Simulation summary

Task: estimate the DSH result for HfSnS$_{4}$ (space group C2/m).
Answer: computed maximum bandgap in the neighbourhood of the Fermi energy 1.304 eV and computed HOMO-LUMO gap 1.304 eV

Q: What does r2SCAN give for the (001) facet of WCr (space group Imma) (d$_{slab}$ = 12.8 Å)?
A: The work function φ is 4.90 eV.

Q: What does optPBE-vdW give for the (11$\bar{2}$0) facet of Mg$_{4}$RhAu$_{2}$Ag (space group R$\bar{3}$m) (d$_{slab}$ = 11.3 Å)?
A: The work function φ is 4.26 eV.

Task: estimate the HSE06 result for As$_\text{Se}$ (site 5 of 6) in MgCdSe$_{2}$ (space group P3m1) (1 out of 24) (remark: doubtful: it includes the strain energy of another functional's geometry).
Answer: substitution energy E$_{sub}$ 3.30 eV

Task: estimate the PBEsol result for Fe$_{3}$Co$_{8}$NiPd (space group Cm).
Answer: average bond length from Ni to its 12 closest atoms 2.475 Å and average bond length from Pd to its 12 closest atoms 2.547 Å

Task: estimate the r2SCAN+D4 result for andalusite (Al$_{2}$SiO$_{5}$).
Answer: E$_{f}$ -3.24 eV per atom
In the lab, Al2SiO5 (Pnnm) shows a formation enthalpy of -2590 kJ/mol (andalusite, 298 K).

Task: estimate the HSE06 result for the (001) facet of NbW$_{2}$Mo$_{8}$ (space group C2/m) (d$_{slab}$ = 11.9 Å) (remark: doubtful: it includes the strain energy of another functional's geometry).
Answer: surface energy γ 3.66 J m-2

Q: What does PET-OMAD-S (machine-learned potential) give for the (11$\bar{2}$0) facet of KLiTlSb (space group R3m) (d$_{slab}$ = 4.7 Å)?
A: The surface energy γ is 0.34 J m-2.

Q: What does r2SCAN+D4 give for Li$_\text{Si}$ (site 3 of 5) in 15R-silicon carbide (space group R3m) (1 out of 35)?
A: The computed maximum bandgap in the neighbourhood of the Fermi energy is 1.383 eV and the computed HOMO-LUMO gap is 0.647 eV.
In experiments on undoped SiC (15R, R3m), the band gap is 2.9 eV (300 K).

Q: What does PBEsol give for IrPtGe$_{2}$ (space group P2$_{1}$/m)?
A: The density of electronic states g(E) within roughly 0.2 eV on either side of the Fermi level is 0.166 states/eV per atom.

Q: What does HSE06 give for Hf$_{5}$VRu$_{4}$ (space group P4/mmm) (remark: not the ground state; doubtful)?
A: The density of electronic states g(E) within roughly 0.2 eV on either side of the Fermi level is 0.443 states/eV per atom.

Q: What does HSE06 give for In$_\text{Ag}$ in Au$_{3}$Ag$_{2}$Bi$_{3}$ (space group P6$_{3}$/mcm) (1 out of 8)?
A: The substitution energy E$_{sub}$ is -0.11 eV.

Q: What does PET-OMat-S (machine-learned potential) give for Sc$_{3}$SiSe$_{2}$ (space group C2/c)?
A: The isotropic shear modulus μ (Hill approximation) is 49.23 GPa, the Hill Young's modulus E$_{H}$ is 122.3 GPa, the Poisson's ratio (Voigt–Reuss–Hill average) is 0.243, the longitudinal acoustic velocity (polycrystalline average) is 5.798 km s⁻¹, the aggregate shear-wave velocity V$_{S}$ is 3.380 km s⁻¹ and the Θ$_{D}$ (elastic) is 407.1 K.

Q: What does PBEsol give for Mn$_\text{Ir}$ in Sr$_{4}$IrO$_{6}$ (space group R$\bar{3}$c) (1 out of 4)?
A: The substitution energy E$_{sub}$ is -2.88 eV.

Task: estimate the HSEsol result for SrMnPdAs2 (space group I-4m2).
Answer: computed band-gap energy 0.00 eV

Task: estimate the r2SCAN+rVV10 result for Pb$_\text{Ag}$ (3-fold site) in Ag$_{4}$TeO$_{4}$S (space group P2$_{1}$3) (1 out of 16).
Answer: substitution energy E$_{sub}$ 0.03 eV